Simulation summary

1. Al2 N3 Sc1 [No. 156], [1-100] axis strained by +4.5%, remaining dimensions unchanged: AM05 calculated VBM–CBM gap 3.07 eV